[r2SCAN] diamond-cubic Ge, complex of Si on a lattice site and an interstitial Li atom, at the experimental lattice parameters, charge state +1 (remark: such values missed their lab check; one k-point can split like atoms by about 0.3 eV): ΔE_B(Ge 2p) relative to the perfect crystal (initial state, mean of 2 atoms 2.0 Å from the defect centre) = 0.34 eV, ΔE_B(Ge 2p) relative to the perfect crystal (initial state, mean of 4 atoms 3.2 Å from the defect centre) = 0.33 eV, ΔE_B(Ge 2p) relative to the perfect crystal (initial state, mean of 2 atoms 3.4 Å from the defect centre) = 0.16 eV, ΔE_B(Ge 2p) relative to the perfect crystal (initial state, mean of 2 atoms 3.5 Å from the defect centre) = 0.35 eV, Ge 2p XPS binding energy shift from the pristine host (initial-state approximation, one atom 4.3 Å away from the defect center) = 0.31 eV, ΔE_B(Ge 2p) relative to the perfect crystal (initial state, mean of 3 atoms 5.1 Å from the defect centre) = 0.16 eV
[r2SCAN] α-quartz GeO2, complex of a N atom occupying an O lattice site and a N atom occupying an O lattice site, charge state 0 (remark: such values missed their lab check): initial-state Ge 2p ΔBE referenced to the defect-free host (1 atom, distance to defect center 1.9 Å, algebraic minimum over 2 nonequivalent sites at that distance) = 0.09 eV, initial-state Ge 2p core-level binding energy shift relative to the pristine crystal for an atom 1.9 Å from the defect center (higher value of 2 inequivalent site types at that distance) = 0.19 eV, Ge 2p XPS binding energy shift from the pristine host (initial-state approximation, one atom 2.6 Å away from the defect center) = -0.01 eV, O 1s XPS binding energy shift from the pristine host (initial-state approximation, one atom 2.7 Å away from the defect center) = -0.05 eV, ΔE_B(O 1s) relative to the perfect crystal (initial state, mean of 3 atoms 2.9 Å from the defect centre) = 0.02 eV, Ge 2p XPS binding energy shift from the pristine host (initial-state approximation, one atom 3.0 Å away from the defect center) = 0.16 eV